r²SCAN+rVV10 gives a surface O atom (bonded to 2 Hf, and to Si of the adsorbate; 0.1 Å above the adsorbate-free surface's top heavy atom) beside reacted trisilylamine (split into SiH3 (on O) and H6NSi2 (on Hf)) on clean (1̄11) face of HfO₂ in the monoclinic phase (θ = 0.76 nm⁻²) (remark: other products may be lower) an oxygen–hafnium bond length of 2.18 Å and an O–Si(ads) bond length of 1.64 Å.